Task: estimate the SCAN result for aragonite-type CO3Pb (in the unit cell of CaCO3).
Answer: hole mass (harmonic mean over directions) 0.732 m_e

Task: estimate the PBE result for O6SnSr2Zr (P4/mcc) (remark: doubtful).
Answer: hole mass (harmonic mean over directions) 2.361 m_e

Q: What does PBE give for ScPb2SbO6 (Fm-3m) (remark: doubtful)?
A: The hole mass (harmonic mean over directions) is 1.619 m_e.

Q: What does GLLB-SC give for C2K2Pt (P-3m1) (uniaxial strain ∥ [11-20]: +3%) (remark: doubtful)?
A: The hole mass (harmonic mean over directions) is 0.576 m_e.

Task: estimate the PBEsol+D3 result for CdS2Se2Zn3 (Cmm2) ((100) in-plane biaxial strain of +1.6%).
Answer: hole mass (harmonic mean over directions) 0.295 m_e, energy relative to the unstrained cell 4.171 meV/atom and mean in-plane stress, positive in tension 1.881 GPa

Task: estimate the PBEsol result for Ruddlesden-Popper O4Sr2Zr (I4/mmm).
Answer: hole mass (harmonic mean over directions) 1.487 m_e

Q: What does r2SCAN give for GeN4Si2 (P21/m) (uniaxial strain ∥ [010]: +2%)?
A: The hole mass (harmonic mean over directions) is 1.066 m_e.

Task: estimate the vdW-DF-C09 result for a two-dimensional crystal of SSeW (uniaxial ε = +4% along the shortest lattice translation) (remark: doubtful).
Answer: hole mass (harmonic mean over directions) 2.264 m_e

Task: estimate the PBEsol result for a two-dimensional crystal of AlHO2 (uniaxial strain of +2.4% in the sheet plane, transverse to the shortest primitive vector).
Answer: hole mass (harmonic mean over directions) 0.742 m_e, energy relative to the unstrained cell 3.413 meV/atom and uniaxial stress, positive in tension 3.496 N/m

Task: estimate the PBE+D3(BJ) result for GaIn3Se4 (P3m1) (uniaxial strain ∥ [1-100]: -1.5%).
Answer: hole mass (harmonic mean over directions) 0.144 m_e, energy relative to the unstrained cell 1.189 meV/atom and uniaxial stress, positive in tension -0.891 GPa

Q: What does LDA give for AlGa3O6 (R3) ((0001) in-plane biaxial strain of -1.5%)?
A: The hole mass (harmonic mean over directions) is 1.369 m_e.

Task: estimate the PBEsol+D3(BJ) result for a sheet of InS (+1.6% uniaxial strain in its plane, at right angles to a shortest lattice vector) (remark: doubtful).
Answer: hole mass (harmonic mean over directions) 3.205 m_e

Task: estimate the LDA result for BCu2KN2 (I4/mmm).
Answer: hole mass (harmonic mean over directions) 1.047 m_e

Q: What does AM05 give for Ge2HfO8Zr (C2/m) (uniaxial strain ∥ [010]: +0.5%)?
A: The hole mass (harmonic mean over directions) is 1.715 m_e.

Task: estimate the rev-vdW-DF2 result for MoSeTe (P-6m2) (remark: doubtful).
Answer: hole mass (harmonic mean over directions) 0.904 m_e

Q: What does PBEsol give for Mg6O7Zn (R-3m)?
A: The hole mass (harmonic mean over directions) is 1.596 m_e.

Task: estimate the LDA result for MgS2Sn (P4mm).
Answer: hole mass (harmonic mean over directions) 0.709 m_e

Task: estimate the PBE result for rock-salt RbH (Fm-3m) (+1.5% biaxial strain in the (001) plane, other dimensions held).
Answer: hole mass (harmonic mean over directions) 0.998 m_e, energy relative to the unstrained cell 1.010 meV/atom and mean in-plane stress, positive in tension 0.401 GPa

Q: What does PBEsol give for Be3Cd2Se7Zn2 (R3m)?
A: The hole mass (harmonic mean over directions) is 0.451 m_e.

Task: estimate the LAK result for tetragonal ClLaO ((100) in-plane biaxial strain of +4.5%) (remark: doubtful).
Answer: hole mass (harmonic mean over directions) 1.419 m_e

Q: What does PBE give for AsGa2P (Pm)?
A: The hole mass (harmonic mean over directions) is 0.115 m_e.

Task: estimate the PBEsol result for Al2NbS8Ta (C2) ((001) in-plane biaxial strain of +3%) (remark: doubtful).
Answer: hole mass (harmonic mean over directions) 1.127 m_e

Task: estimate the PBEsol+D3(BJ) result for a two-dimensional crystal of CdF4Zn (remark: doubtful).
Answer: hole mass (harmonic mean over directions) 2.190 m_e

Task: estimate the optB88-vdW result for AlGaO6Sc2 (Cm) (+1.5% [100] uniaxial strain, lateral dimensions fixed) (remark: doubtful).
Answer: hole mass (harmonic mean over directions) 2.411 m_e

Q: What does LDA give for AlAsBN (P-6m2) (remark: doubtful)?
A: The hole mass (harmonic mean over directions) is 0.222 m_e.

Q: What does PBEsol give for Al2CdGa2MgO8 (Imm2) (uniaxial strain ∥ [100]: -2%)?
A: The hole mass (harmonic mean over directions) is 1.258 m_e, the energy relative to the unstrained cell is 2.914 meV/atom and the uniaxial stress, positive in tension is -4.277 GPa.

Q: What does LDA (VWN)+SOC give for Mg2PbSe3 (P-3m1)?
A: The hole mass (harmonic mean over directions) is 0.251 m_e.

Q: What does vdW-DF2 give for CdMnTe2 (Cm) (shear strain of +0.75% between the [100] and [010] directions) (remark: doubtful)?
A: The hole mass (harmonic mean over directions) is 0.317 m_e.

Q: What does LDA give for Sc2Ge2Te5 (P-3m1) (+1% biaxial strain in the (0001) plane)?
A: The hole mass (harmonic mean over directions) is 0.697 m_e.

As measured, unstrained AgBr (Fm-3m) has a hole mass of 1.1 m_e (polaron mass, cyclotron resonance).
Q: What does GFN1-xTB (tight binding) give for AgBr (Fm-3m) (in the unit cell of AgCl)?
A: The hole mass (harmonic mean over directions) is 0.537 m_e.

Q: What does PBE give for BiTaO4 (Cmc21)?
A: The hole mass (harmonic mean over directions) is 1.445 m_e.

Task: estimate the PBE+D3(BJ) result for AlB5P6 (Amm2) (remark: doubtful).
Answer: hole mass (harmonic mean over directions) 0.541 m_e